Computed values

intermetallic W<sub>2</sub>Mo<sub>3</sub> in Fmmm by r2SCAN -> volume 15.8 Å³/atom
chalcopyrite CuGaSe<sub>2</sub> in I-42d, +1.6% [100] uniaxial strain, lateral dimensions fixed by CHGNet 0.3.0+D3(BJ) (machine-learned potential) -> energy relative to the unstrained cell 1.157 meV/atom, uniaxial stress, positive in tension 1.058 GPa
BaRuAs in P4/nmm by mBEEF -> volume 29.0 Å³/atom
CoCN<sub>2</sub> in P6<sub>3</sub>/mmc, -3% biaxial (0001) strain at constant perpendicular cell length by r2SCAN -> lowest optical phonon at the zone centre (negative if imaginary) 73.70 cm⁻¹
KNbO3 in Amm2 by evGW0@r2SCAN -> theoretical band gap 3.69 eV
HfZr3O8 in C222, on the lattice of HfTi3O8 by HSE06 -> theoretical smallest direct gap 5.934 eV
intermetallic HfRuCoZn in F-43m, keeping the HfRuCoAl lattice by PBEsol -> mean distance to the nearest neighbour 2.636 Å, mean distance from the Zn site to its 8 nearest neighbours 2.636 Å
CsZnTlCl4 in I4mm by PBEsol -> hole mass (harmonic mean over directions) 1.810 m_e, elastic constant C11 33.74 GPa, elastic constant C12 7.57 GPa, elastic constant C13 7.69 GPa, elastic constant C33 24.75 GPa
intermetallic Pt<sub>2</sub>PdGa in Fmmm by BLYP -> theoretical band gap 0.00 eV
strontium aluminum niobium oxide (Sr<sub>2</sub>AlNbO<sub>6</sub>) in I4/m, -2.4% uniaxial deformation along [110] by PBEsol -> lattice constant c 7.837 Å, density 5.615 g/cm³, mean distance to the nearest neighbour 2.047 Å, shortest distance from Al to its first shell of neighbours 1.852 Å, longest distance from Al to its first shell of neighbours 1.932 Å, mean transverse strain 0.650 %
Ba4SbICl4 in Cm, +0.5% uniaxial strain along [010] by r2SCAN -> lattice constant a 19.12 Å, lattice constant b 4.956 Å, lattice constant c 8.246 Å, density 3.995 g/cm³, mean distance to the nearest neighbour 3.203 Å, shortest distance from Ba to its first shell of neighbours 3.055 Å
intermetallic TiMoCo<sub>6</sub> in P4/mmm by r2SCAN -> energy of formation 0.02 eV/atom